Calculated properties

compound; space group; system; theory; remark; result
A15 Nb3Te; -; -; RPBE; −0.85 eV on another face; adsorption energy of H by RPBE -0.63 eV
GdIrCu intermetallic; Imma; (001) face; RPBE; -; "adsorption energy of H by RPBE -0.65 eV; adsorption energy of CO by RPBE -2.553 eV; adsorption energy of H less that of CO by RPBE 1.91 eV"